Calculated properties

Q: What does DFT-HSE06 give for the N_Ge–C_Ge complex in Ge (at the measured lattice, charge 0, spin 1/2, about C3v symmetry, nucleus: Ge with 1 C at 1.99 Å and 3 Ge at 2.47 to 2.50 Å, 1.99 Å from the atom with the most spin, mean of 3 alike) (remark: the isotropic part lacks core polarization)?
A: The isotropic ⁷³Ge hyperfine constant is 13.2 MHz and the uniaxial part (A∥ − A_iso)/2 of the Ge-73 hyperfine tensor is -0.52 MHz.

Q: What does DFT-HSE06 give for Ag_Si in zincblende SiGe (F4̄3m) (an ordered alloy, charge -2, spin 1/2, about C1 symmetry, nucleus: Ge with 3 Si at 2.37 to 2.39 Å and 1 Ag at 2.49 Å, with the most spin) (remark: the isotropic part lacks core polarization)?
A: The isotropic ⁷³Ge hyperfine constant is -90.4 MHz and the uniaxial part (A∥ − A_iso)/2 of the Ge-73 hyperfine tensor is -14.3 MHz.

Q: What does DD-PBE0 on HSE06 geometries give for Ge on Al's site next to a vacancy of N in wurtzite AlN (P63mc) (charge +1, spin 1/2, about Cs symmetry, nucleus: Ge with 3 N at 1.93 Å, part of the defect and with the most spin) (remark: the isotropic part lacks core polarization)?
A: The isotropic ⁷³Ge hyperfine constant is -413 MHz and the uniaxial part (A∥ − A_iso)/2 of the Ge-73 hyperfine tensor is -9.58 MHz.

Task: estimate the r²SCAN on HSE06 geometries result for Sc_Ge in rutile GeO₂ (charge 0, spin 1/2, about Cs symmetry, nucleus: Ge with 6 O at 1.81 to 1.95 Å, 1.95 Å from the atom with the most spin) (remark: the isotropic part lacks core polarization).
Answer: isotropic ⁷³Ge hyperfine constant 6.94 MHz and uniaxial part (A∥ − A_iso)/2 of the Ge-73 hyperfine tensor 0.18 MHz